Meep, on r2SCAN predicts that Mo₂As₃P (Cm, no. 8) (gap: HSE06) has a mask's difference in best focus between two pitches of 8.9 nm and a contrast of the mask's dense lines of 91.8 %. r²SCAN gives Sc₃Ga₃Al (Cmcm, no. 63) a phonon-limited resistivity at 300 K along the best direction in r2SCAN of 32.13 μΩ cm, a ratio of the highest to the lowest resistivity by direction in r2SCAN of 3.08, a phonon-limited resistivity at 77 K by Ziman's formula of 7.88 μΩ cm, a rise of the phonon-limited resistivity with temperature at 300 K in r2SCAN of 0.366 % per K, a Drude lifetime of the electrons at 300 K in r2SCAN of 12.0 fs and a plasma energy in r2SCAN of 2.75 eV. r²SCAN gives LaThPb₆ (P4/mmm, no. 123) a volume of 29.8 Å³/atom. phonons at Γ and the response to a field (r2SCAN+rVV10) gives CuPt-ordered GaAlAs₂ a static permittivity, as AMSET was given it of 11.7 and a polar phonon's effective energy of 41 meV.